At the r2SCAN level, CoPt$_2$ in Cm shows a formation enthalpy of -0.1 eV per atom.
According to r2SCAN + spin-orbit coupling, CsNbSe$_3$ in Cmc2$_1$ has a spin splitting of the valence band of 0.00 meV, a conduction-band spin splitting of 15 meV and a conduction-band spin-splitting coefficient α of 0.11 eV Å.
At the HSE06 level, FeZrBr$_7$ in Pc shows a calculated band gap of 2.7 eV.
According to r2SCAN, Co$_{14}$NiIr in P4/mmm has a density of states at the Fermi energy of 0.75 per eV per atom.
At the r2SCAN + spin-orbit coupling level, V$_6$FeGa in Amm2 shows a magneto-crystalline anisotropy energy density K$_{MCA}$ of 0.054 MJ/m³ and a magnetic anisotropy energy (MAE) of 0.0059 meV per magnetic atom.
According to r2SCAN, PtCu$_4$Ag in P$\bar{1}$ has a Pt 5d projected DOS at the Fermi level (states/eV per Pt atom) of 0.33, a Cu 3d projected DOS at the Fermi level (states/eV per Cu atom) of 0.13 and an Ag 4d projected DOS at the Fermi level (states/eV per Ag atom) of 0.058.
At the r2SCAN+rVV10 shifted to the HSE06 gap level, Li4RaBi2 in R-3m shows an ordinary refractive index at 589 nm of 3.95 and a real part of the refractive index for E ∥ c at 589 nm of 4.22.
According to HSE06, Pd$_4$BiAs in C2/c has a calculated band gap of 0.0 eV.
According to r2SCAN, HfCo$_2$Ga$_3$ in P6/mmm has a ρλ product along the least favorable axis of 48.3 ×10⁻¹⁶ Ω m².
According to r2SCAN, LaPtAl6 in P4/mmm has a ⟨V$_{Bader}$⟩(La) of 23.6 Å^3, a ⟨V$_{Bader}$⟩(Pt) of 38.9 Å^3 and a ⟨V$_{Bader}$⟩(Al) of 15.0 Å^3.
At the r2SCAN level, IrF3 in R-3c shows an electric field gradient V$_{zz}$ at F of 18.9 ×10²¹ V/m² and a η$_Q$(F) of 0.65.
According to r2SCAN, ScZr$_2$P in Cmcm (remark: metallic, and in good metals electrons carry most of the heat) has a ratio of bulk to shear moduli (K/G) of 1.86, a compressional wave velocity of 5.78 km s⁻¹, a sound velocity v$_T$ (shear mode) of 3.23 km s⁻¹, a v$_m$ of 3.60 km s⁻¹, a Debye temperature θ$_D$ of 393 K and an amorphous limit of the lattice thermal conductivity of 0.92 W m-1 K-1.